At the r2SCAN meta-GGA level, ordered Hf0.5Ti0.5MoO5 (P-1, no. 2) (uniaxial strain ε = +2.4% along [001]) shows a total energy per atom referenced to zero strain of 6.600 meV atom⁻¹ and a σ_uniaxial (tensile > 0) of 5.777 GPa. At the PBEsol+DMFT level, Ca2MnZnO2SeS (P3m1, no. 156) shows a maximum long-time d-shell magnetic moment in the paramagnetic phase of 4.775 μ_B and a largest unscreened (instantaneous) d-shell local moment of 4.798 μ_B. At the PET-OMat-S (machine-learned potential) level, Re5Fe (Cmmm, no. 65) shows a bulk modulus of 311 GPa. At the r2SCAN meta-GGA level, ordered K0.5Rb0.5CdIrCl6 (C2, no. 5) (uniaxial strain ε = +2% along [100]) (remark: doubtful) shows a hole effective mass (harmonic mean over directions) of 3.196 mₑ. According to TASK, La2CoAlO6 (R-3, no. 148) has an average electron effective mass of 1.40 mₑ. According to DFT (PBEsol), Nb2W7 (P-3m1) has an average volume per atom of 16 A^3/atom. At the r2SCAN meta-GGA level, Mg3ZnHf4Co6 (Pm) shows an average volume per atom of 16 A^3/atom. At the r2SCAN meta-GGA level, ScBN2 (C2/m, no. 12) (uniaxial strain ε = +2% along [100]) shows an average volume per atom of 9 A^3/atom. According to mBJ, MgCdZnHgTe4 (Pmm2) (+2% uniaxial strain along [010], other dimensions held) has a hole effective mass (harmonic mean over directions) of 0.338 mₑ. According to M08-SO, Cs2SiH6 (Fm-3m, no. 225) (uniaxial strain ε = -2% along [001]) has a theoretical Eg (direct) of 5.484 eV. At the r2SCAN meta-GGA level, WRu6Ti5 (Cmmm) shows a bulk modulus of 244 GPa. According to DFT (PBEsol), Zr2Sn (I4/mmm, no. 139) has an average volume per atom of 22 A^3/atom.